orthorhombic NbRhIrPt [Pmmm, #47] by DFT (r2SCAN) → elastic constant (C44) 186 GPa, elastic constant (C55) 192 GPa, elastic constant (C66) 187 GPa
triclinic K₂HgZn₂H₆ [P1̄, #2] by r²SCAN shifted to the HSE06 gap → refractive index at 589 nm (at 40° from b) 1.85, refractive index at 589 nm (nearly perpendicular to the bc plane) 1.87, refractive index at 589 nm (at 51° from c) 2.01
HfV2 [I4/mmm] by DFT (r2SCAN) → interband ε2 (3 eV) 16, interband ε2 (5 eV) 9.8
triclinic Li₄MnTiW₂O₁₂ [P1, #1] by r²SCAN+U → electron mass (at 14° from b) 0.66 m_e, electron mass (at 14° from a) 0.90 m_e, electron mass (normal to the ab plane) 9.0 m_e
monoclinic CrTiO₄ [P2₁/c, #14] by r²SCAN+U → elastic constant (C44) 157 GPa, elastic constant (C55) 106 GPa, elastic constant (C66) 206 GPa, elastic constant (C15) 36.4 GPa, elastic constant (C25) -16.8 GPa, elastic constant (C35) 21.4 GPa
triclinic C₅H₁₅NO₆P₂ [P1̄, #2] by r²SCAN+rVV10 → shear modulus 7.5 GPa, Young's modulus 18.9 GPa, Poisson ratio 0.26, density 1.69 g/cm³, hydrostatic bulk modulus 9.8 GPa, universal anisotropy index 3.9
CaLaGa3 [Cmcm] by DFT (r2SCAN) → mean interband ε2 from 800 to 2500 nm 21
hexagonal Y₆ZnSn₂ [P6̄2m, #189], 119Sn Mössbauer effect by DFT (r2SCAN) → isomer shift against CaSnO3 or SnO2 (Sn) 1.75 mm/s, quadrupole splitting (Sn) -0.39 mm/s, field gradient Vzz (Sn) 4.76 ×10²¹ V/m², field gradient's asymmetry (Sn) 0.00
monoclinic RhBiSb [P2₁/c, #14] by DFT (r2SCAN) → field gradient Vzz (Rh) 5.07 ×10²¹ V/m², field gradient's asymmetry (Rh) 0.63, field gradient Vzz (Bi) -49.8 ×10²¹ V/m², field gradient's asymmetry (Bi) 0.81, quadrupole coupling size (Bi) 508 MHz, highest NQR line (Bi) 80.0 MHz
orthorhombic RhIrO₄ [Cmmm, #65] by DFT (r2SCAN) → states at Fermi level with spin-orbit coupling 0.40 per eV per atom, cohesive energy with spin-orbit coupling 4.84 eV/atom
monoclinic Cr₂Mn₄Ga₃N₃ [C2/c, #15] by DFT (r2SCAN) → resistivity times mean free path along worst axis 48.6 ×10⁻¹⁶ Ω m²
monoclinic Ac₂ScVO₆ [P2₁/c, #14] by r²SCAN+U → field gradient Vzz (Sc) 0.66 ×10²¹ V/m², field gradient's asymmetry (Sc) 0.78, quadrupole coupling size (Sc) 3.53 MHz, highest NQR line (Sc) 0.709 MHz, field gradient Vzz (Ac) -21.1 ×10²¹ V/m², field gradient's asymmetry (Ac) 0.39
trigonal Zr₄Sn₂CN [P3̄m1, #164] by DFT (r2SCAN) → mean Bader charge (Zr) 1.55 e, mean Bader charge (Sn) -1.02 e, mean Bader charge (C) -2.20 e, mean Bader charge (N) -1.98 e
BiSb3Te6 [Cm] by r²SCAN+rVV10 → field gradient Vzz (Bi) 5.22 ×10²¹ V/m², field gradient's asymmetry (Bi) 0.34, quadrupole coupling size (Bi) 53.2 MHz, highest NQR line (Bi) 8.78 MHz
NaTlCaO3 [P21/m] by DFT (r2SCAN) → energy above hull 25 meV/atom, cohesive energy 4.15 eV/atom, density 6.38 g/cm³, formation energy with spin-orbit coupling -1.841 eV/atom
RbBa(NH2)3 [C2/c] by r²SCAN with spin–orbit coupling → valence spin splitting 0.00 meV, valence spin splitting coefficient α 0.00 eV Å, conduction spin splitting 0.00 meV, conduction spin splitting coefficient α 0.00 eV Å
trigonal HfMo₃Fe₈ [P3m1, #156] by DFT (r2SCAN) → magnetisation 1.49 T, spin polarisation at Fermi level 16 %
triclinic C₆H₁₃N₃O₁₁P₂Zn₂ [P1̄, #2] by r²SCAN+rVV10 → theoretical least direct gap 5.04 eV
tetragonal ScAu₄Zn₃ [P4/mmm, #123] by DFT (r2SCAN) → mean Bader charge (Sc) 1.69 e, mean Bader charge (Au) -0.83 e, mean Bader charge (Zn) 0.55 e
tetragonal Fr₄RhO₅ [I4, #79] by DFT (r2SCAN) → energy above hull 14 meV/atom, density 7.29 g/cm³, formation energy with spin-orbit coupling -1.141 eV/atom
tetragonal Sr₂CuRhO₆ [I4/m, #87] by DFT (r2SCAN) → mean spins with what they induce (Cu) 1.41 μB, mean spins with what they induce (Rh) 2.58 μB
Ba8Ca2Mg [C2/m] by DFT (r2SCAN) → elastic constant (C46) -2.1 GPa
orthorhombic KLi₂CrH₆ [Pnnm, #58] by DFT (r2SCAN) → volume 11 Å³ per atom
tetragonal Co₂Pd₉Cu [P4/mmm, #123] by DFT (r2SCAN) → volume 14 Å³ per atom